Simulation summary

optPBE-vdW predicts that Pt3NiZn [Cmcm] (spins ferromagnetic) (remark: doubtful: it includes the strain energy of another functional's geometry) has a formation enthalpy of -0.25 eV per atom.
BEEF-vdW predicts that Hf3Te2Se [C2/m] has a formation enthalpy of -0.75 eV per atom.
LDA gives Sr2CoSbO6 [I4/m] (remark: not the ground state; doubtful: it includes the strain energy of another functional's geometry) a formation enthalpy of -2.33 eV per atom.
HSE06 gives rhombohedral LaSiO [#166] (remark: doubtful: it includes the strain energy of another functional's geometry) a formation enthalpy of -2.24 eV per atom.
GAM gives LaGaWO6 [P312] a formation enthalpy of -2.16 eV per atom.
MACE-MPA-0 (machine-learned potential) gives orthorhombic Cs6O2ClBr [#65] a formation enthalpy of -1.40 eV per atom.
MACE-MPA-0+D3(BJ) (machine-learned potential) predicts that SnSiO4 [Pmmm] has a formation enthalpy of -2.19 eV per atom.
PBEsol predicts that rhombohedral KRb2Ag3BiSb [#160] has a formation enthalpy of -0.25 eV per atom.
PBEsol predicts that Ta5Sb [P2/m] has a formation enthalpy of -0.05 eV per atom.
r²SCAN predicts that Pb4SnSe2Te3 [R3m] has a formation enthalpy of -0.52 eV per atom.
r²SCAN predicts that Fe3NiS6 [R-3] (remark: doubtful: it includes the strain energy of another functional's geometry) has a formation enthalpy of -0.34 eV per atom.
WC predicts that cubic SrRhAs [#198] has a formation enthalpy of -0.89 eV per atom.
PET-OMat-S (machine-learned potential) gives Ca3Hf2Se7 [I4/mmm] a formation enthalpy of -1.39 eV per atom.
RPA@r2SCAN predicts that orthorhombic AlGaB4 [#71] has a formation enthalpy of 0.17 eV per atom.
PBEsol predicts that tetragonal Y2CoNi3Si4 [#115] has a formation enthalpy of -0.91 eV per atom.
PET-OMat-S (machine-learned potential) gives tetragonal Fe3Ir [#123] a formation enthalpy of -0.03 eV per atom.
optB86b-vdW predicts that monoclinic Rh6Pt [#12] (remark: doubtful: it includes the strain energy of another functional's geometry) has a formation enthalpy of -0.01 eV per atom.
r²SCAN gives cubic Cs2KRhCl6 [#225] a formation enthalpy of -1.75 eV per atom.
r²SCAN predicts that rhombohedral BaNiGe2 [#166] has a formation enthalpy of -0.52 eV per atom.
r2SCAN-L predicts that TaW2S2Se4 [P3m1] (remark: doubtful: it includes the strain energy of another functional's geometry) has a formation enthalpy of -0.78 eV per atom.
r2SCAN+D3(BJ)-ATM predicts that C14H14N4O6 [P-1] has a formation enthalpy of -0.42 eV per atom.
RPA@r2SCAN predicts that LaRhP [I41md] (remark: doubtful: it includes the strain energy of another functional's geometry) has a formation enthalpy of -1.24 eV per atom.
r²SCAN gives tarbuttite (HZn2PO5) a formation enthalpy of -1.96 eV per atom.
optB88-vdW predicts that Au2SiTe3 [Cm] (remark: doubtful: it includes the strain energy of another functional's geometry) has a formation enthalpy of 0.12 eV per atom.
PBEsol predicts that tetragonal Ca2TiO4 [#139] has a formation enthalpy of -3.18 eV per atom.
PET-OMat-S (machine-learned potential) predicts that monoclinic Ti2SiGe [#12] has a formation enthalpy of -0.51 eV per atom.
vdW-DF-cx gives tetragonal V2PdAuNi8 [#115] (remark: doubtful: it includes the strain energy of another functional's geometry) a formation enthalpy of -0.09 eV per atom.
PBEsol predicts that rhombohedral Ag2MgC2O6 [#148] has a formation enthalpy of -1.36 eV per atom.
PET-OMat-S (machine-learned potential) gives hexagonal Y3Rh2ZnIn3 [#189] a formation enthalpy of -0.65 eV per atom.
r²SCAN gives monoclinic ScSbRu2O6 [#12] a formation enthalpy of -1.31 eV per atom.
r²SCAN predicts that orthorhombic BeSiP2 [#38] has a formation enthalpy of -0.36 eV per atom.
r²SCAN predicts that Pb3SSeTe [P3m1] has a formation enthalpy of -0.61 eV per atom.